Calculated properties

r2SCAN+rVV10 predicts that C14H12ClIN2O3 in P-1 has an unsigned quadrupole coupling constant (QCC) of Cl of 68.1 MHz and a highest zero-field quadrupole resonance frequency of the Cl nuclei of 34.2 MHz.
r2SCAN gives MnZrAs2 in No. 129 an unsigned quadrupole coupling constant (QCC) of Mn of 33.7 MHz and a highest zero-field quadrupole resonance frequency of the Mn nuclei of 10.1 MHz.
r2SCAN predicts that Ag2CuPd in No. 123 has an unsigned quadrupole coupling constant (QCC) of Cu of 9.62 MHz, a highest zero-field quadrupole resonance frequency of the Cu nuclei of 4.81 MHz, a principal EFG component V_zz at the Ag site of 3.98 ×10²¹ V/m² and an Ag-site field-gradient asymmetry parameter of 0.10.
r2SCAN gives NdGa2Al2 in I4/mmm an unsigned quadrupole coupling constant (QCC) of Al of 3.54 MHz and a highest zero-field quadrupole resonance frequency of the Al nuclei of 1.06 MHz.
r2SCAN gives Mg2Ni2Zn in P4/mbm an unsigned quadrupole coupling constant (QCC) of Ni of 6.20 MHz, a highest zero-field quadrupole resonance frequency of the Ni nuclei of 3.15 MHz, a principal EFG component V_zz at the Zn site of 7.16 ×10²¹ V/m², a Zn-site field-gradient asymmetry parameter of 0.00, an unsigned quadrupole coupling constant (QCC) of Zn of 21.1 MHz and a highest zero-field quadrupole resonance frequency of the Zn nuclei of 6.33 MHz.
r2SCAN gives PuBaO2N in No. 123 an unsigned quadrupole coupling constant (QCC) of O of 1.40 MHz, a highest zero-field quadrupole resonance frequency of the O nuclei of 0.374 MHz, a principal EFG component V_zz at the N site of 2.40 ×10²¹ V/m², a N-site field-gradient asymmetry parameter of 0.09, an unsigned quadrupole coupling constant (QCC) of N of 1.18 MHz and a highest zero-field quadrupole resonance frequency of the N nuclei of 0.914 MHz.
r2SCAN gives Sn4Pd3Ba2Ge in No. 115 an unsigned quadrupole coupling constant (QCC) of Ge of 54.8 MHz and a highest zero-field quadrupole resonance frequency of the Ge nuclei of 9.13 MHz.
r2SCAN gives Zn2Rh3Hf2 in No. 12 an unsigned quadrupole coupling constant (QCC) of Zn of 16.7 MHz and a highest zero-field quadrupole resonance frequency of the Zn nuclei of 4.73 MHz.